DFT results

Formula	Symmetry	System	Theory	Result
orthorhombic In2AgAuNi2	Amm2, orthorhombic	-	hybrid DFT (HSE06)	density of states within about 0.2 eV of the Fermi level 0.317 states/eV per atom
tetragonal SnZnRb2Te4	I-42m, tetragonal	at the lattice parameters of Rb2CdSnTe4	DFT (PBEsol)	bulk modulus 16 GPa
Zn2SeTe	Cm	-	DFT (r2SCAN)	mean distance from the Zn site to its 4 nearest neighbours 2.556 Å
C2N2O6Se2	C2/c	-	rVV10	lowest optical phonon at the zone centre (negative if imaginary) 36.15 cm⁻¹